Simulation summary

We ran DFT-PBE on CoTe<sub>6</sub>Br<sub>3</sub> [R-3c] and found that its cell volume per atom is 34.6 Å³/atom.

When Ru<sub>2</sub>V<sub>2</sub>LaGe [Cmcm] is calculated with r2SCAN+rVV10, the net magnetization is 0.00 μ_B/atom.

When BBO [C2/c] is calculated with r2SCAN+rVV10, the ρ is 3.84 g/cc and the atomisation energy per atom is 6.66 eV atom⁻¹. Experimentally, BaB2O4 (β, R3c) has a density of 3.85 g/cm³ (298 K).

When RhOCl<sub>2</sub> [Immm] is calculated with r2SCAN+rVV10, the cell volume per atom is 17.9 Å³/atom.

When Ag<sub>3</sub>Ba<sub>2</sub>P<sub>2</sub>I [R-3m] is calculated with DFT-PBE, the ρ is 5.63 g/cc, the formation energy ΔE<sub>cp</sub> relative to the most competing phases is 65 meV/atom and the atomisation energy per atom is 3.19 eV atom⁻¹.

We ran DFT-PBE on lutetium tungstate [R32] and found that its calculated smallest direct band-gap energy E<sub>g</sub>,dir is 4.58 eV.

We ran DFT-r2SCAN on Mo<sub>6</sub>SnSe<sub>2</sub>S<sub>6</sub> [R-3] and found that its formation energy per atom is -0.68 eV atom⁻¹.

We ran DFT-r2SCAN on V3O2 [P21/m] and found that its formation energy per atom is -1.80 eV atom⁻¹.

When Ni<sub>2</sub>TlSbTe<sub>2</sub> [P6<sub>3</sub>/mmc] (spin-paired calculation) is calculated with DFT-r2SCAN, the formation energy per atom is -0.24 eV atom⁻¹.

When MoWCl<sub>6</sub> [P-31c] is calculated with r2SCAN+U+rVV10, the cell volume per atom is 24.1 Å³/atom.

We ran DFT-PBE on Os<sub>4</sub>Ta<sub>5</sub> [C2/m] and found that its formation energy per atom is -0.21 eV atom⁻¹.

When LaK<sub>3</sub>Sb<sub>2</sub> [P2<sub>1</sub>/m] is calculated with DFT-r2SCAN, the net magnetization is 0.00 μ_B/atom.

When NaTlCl2 [P63/mmc] is calculated with r2SCAN+rVV10, the ρ is 4.72 g/cc, the formation energy ΔE<sub>cp</sub> relative to the most competing phases is 35 meV/atom and the atomisation energy per atom is 3.17 eV atom⁻¹.

When RuFeLiO<sub>4</sub> [Cm] is calculated with r2SCAN+U, the largest atomic magnetic moment is 3.90 μ_B, the μ<sub>0M</sub> is 0.32 T, the absolute spin polarisation at the Fermi level is 100 % and the energy of the lowest non-ferromagnetic order relative to the ferromagnetic state is -99 meV per magnetic atom.

We ran r2SCAN+U+rVV10 on KMnO2 [Cm] and found that its net magnetization is 0.00 μ_B/atom.

When VTaB<sub>4</sub> [P6/mmm] is calculated with DFT-r2SCAN, the formation energy per atom is -0.73 eV atom⁻¹.